compound & symmetry & system & functional & result \\
\hline
TiScN$_2$ & I4$_1$/amd & spin-orbit: if heavy & isotropic Eliashberg theory in r2SCAN & superconducting temperature by isotropic Eliashberg theory in r2SCAN, with any correction for spin-orbit coupling 4.9 K \\
Cd2InSn & P4/mmm & - & r²SCAN & calculated band gap 0.0 eV \\
tetragonal ErCo2B2C & I4/mmm & - & r²SCAN & density 8.36 g/cm³; energy above competing phases 26 meV/atom; states at Fermi level 0.43 per eV per atom \\
BaCsSb & P4/nmm & - & r²SCAN & shear modulus 5 GPa; Young's modulus 13 GPa \\
Pb$_2$PoTe & Fd$\bar{3}$m & - & HSE & calculated least direct gap 0.88 eV \\
AlGeO3 & P-31m & - & G0W0 with spin-orbit coupling & calculated band gap 6.2 eV \\
ordered Ba$_{0.5}$Ca$_{0.5}$SnTeO$_6$ & P$\bar{3}$ & - & r²SCAN & net magnetic moment 0.0 μB/atom \\
ZnHg$_2$Tl$_2$S$_4$ & C2/c & - & HSE & calculated least direct gap 2.42 eV \\
CsCl$_2$F & Pnma & - & r²SCAN & shear modulus 3 GPa; Young's modulus 10 GPa \\
ordered CdAs$_{0.5}$P$_{0.5}$ & P2$_1$/c & temperature: 900, bands: hse06, carriers: electrons, doping: 19 & r2SCAN's bands fitted to HSE06's (with spin-orbit coupling) & band gap of the bands used, in HSE06 with spin-orbit coupling 0.89 eV \\
DyTlI$_3$Br & Pc & - & r2SCAN+rVV10 & shear modulus 5.3 GPa; Young's modulus 14.4 GPa \\
BiGa$_3$InNa$_3$KSb$_{15}$ & Pm & temperature: 600, bands: hse06, carriers: electrons, doping: 19 & phonons at Γ and the response to a field (r2SCAN+rVV10) & static permittivity, as AMSET was given it 17.9; polar phonon's effective energy 13 meV \\